{"formula": "monoclinic In2SeS", "sg": "Pm, No. 6", "xc": "SCAN", "remark": "doubtful: it includes the strain energy of another functional's geometry", "heat of formation [eV atom⁻¹]": -0.66}
{"formula": "Pt2Mo-type VNi2 (010) surface", "sg": "Immm, No. 71", "case": "3.6-Å-thick slab", "xc": "r2SCAN", "remark": "doubtful", "work function φ [eV]": 4.70}
{"formula": "monoclinic Ru2CoNiSi8", "sg": "C2/m, No. 12", "xc": "MS2", "density of states N(E) averaged over approximately EF ± 0.4 eV [states/eV per atom]": 0.210}
{"formula": "hexagonal ScCu2N2I (11-20) surface", "sg": "P-6m2, No. 187", "case": "9.7-Å-thick slab", "xc": "LDA", "remark": "doubtful: it includes the strain energy of another functional's geometry", "surface energy γ [J m⁻²]": 0.70}
{"formula": "InSb3Te6", "sg": "Pm", "xc": "PET-OMAD-S+D3(BJ) (machine-learned potential)", "volume [Å3/atom]": 29.2}
{"formula": "orthorhombic caesium triiodide (001) surface", "sg": "Pnma, No. 62", "case": "5.0-Å-thick slab", "xc": "r2SCAN", "E_vac − E_VBM [eV]": 6.30}
{"formula": "monoclinic Al2TaNbO8", "sg": "Cm, No. 8", "xc": "LDA", "effective mass of electrons [m₀]": 1.35}
{"formula": "orthorhombic SnGeO4 (100) surface", "sg": "Cmmm, No. 65", "case": "9.7-Å-thick slab", "xc": "HSE06", "computed smallest valence-to-conduction band gap at the same k-point [eV]": 2.074}